First-principles data

crystal & space group & functional & density [g/cm³] & mean distance to the nearest neighbour [Å] & lattice constant a [Å] & lattice constant b [Å] & lattice constant c [Å] & mean distance from Ca to its 8 nearest neighbours [Å] \\
\hline
barium calcium platinum oxide (BaCaPt$_{2}$O$_{6}$) & Amm2 & HSE06 & 8.833 & 2.109 & 7.582 & 3.185 & 10.33 & 2.493 \\